First-principles data

gaseous Ta(SiH3)F4, name: tetrafluoro(silyl)tantalum by B2GP-PLYP-D3(BJ)//ωB97X-D3(BJ) (remark: not checked against measurements) → vertical ionization energy 10.60 eV, IE_ad (rearranged cation structure) 8.40 eV, EA_vert 0.72 eV, EA_ad 1.41 eV, vertical detachment energy of the anion 2.09 eV
amorphous InGaZnO4 (cooled at 3 K/ps), O atom (bonded to 2 In and 2 Ga at 1.88 to 2.42 Å), defect-free, quenched sample 4 by LAK on r2SCAN geometries (remark: such values missed their lab check; a learned potential made the glass; the sign means little, as η is near 1) → ¹⁷O quadrupolar coupling constant C_Q -3.66 MHz
planar-constrained hexagonal h-AlN with 16.7% of the cations replaced by Lu, epitaxially strained to the (0001) plane of the wurtzite phase at +2% biaxial strain, single Al₄₀Lu₈N₄₈ SQS by r2SCAN+rVV10 → average volume per cation 20.65 Å3, c/a ratio 1.362, σin-plane, mean (+ tensile, − compressive) -16.2 GPa
thermal Ir ALD on Ir(111) with (EtCp)Ir(COD) as the precursor and O₂ as the co-reactant, doses: 10 Pa for 2 s then 100 Pa for 10 s, with 5 s purges, cod: 1,5-cyclooctadiene by a mean-field microkinetic model on rev-vdW-DF2 (worse than guessing on published processes) (remark: this model missed its lab check; the model has no sink for the precursor's carbon, so any that stays limits growth; no growth of Ir, with solid C favoured; that may be false, as this functional puts deposition too far uphill) → net Ir loading per cycle at T = 200 °C 0.00 atoms/nm²